DFT results

According to r²SCAN, tetragonal ordered Mg0.5Zn0.5In7 (space group P4/mmm, #123) has an average Bader charge of Mg of 1.43 e, an average Bader charge of Zn of -0.08 e and an average Bader charge of In of -0.10 e.
According to r²SCAN, hexagonal Cr2Co3Ir3 (space group P-6m2, #187) has a Cr 3d partial density of states at the Fermi level per eV per Cr atom of 0.60, a Co 3d partial density of states at the Fermi level per eV per Co atom of 0.79 and an Ir 5d partial density of states at the Fermi level per eV per Ir atom of 0.40.
At the r2SCAN+rVV10 level, CsPuVS4 (space group P21/m) shows a magnitude of e²qQ/h at the V site of 3.39 MHz and a highest ν_NQR(V) of 0.666 MHz.
At the r²SCAN level, Co3Ir (space group Pmmm) shows a first-neighbor distance r(Co–Co) of 2.45 angstrom and a shortest Co–Ir distance of 2.58 angstrom.